DFT results

| Compound | Space group | Case | Theory | Distance between the Ge-Ge neighbours that the load stretches most (at 35% shear strain) [Å] | Distance between the Ge-Ge neighbours that the load stretches most (at 38.5% shear strain) [Å] | Distance between the Ge-Ge neighbours that the load stretches most (at 42% shear strain) [Å] |
|---|---|---|---|---|---|---|
| Ge | Fd-3m | ordered substitutional alloy with As occupying 1/16 of the Ge sites, cell formula Ge<sub>15</sub>As, SG F-43m, charge 0, shear plane (111), shear direction [11-2], other σ<sub>ij</sub> = 0 | r2SCAN | 2.546 | 2.557 | 2.569 |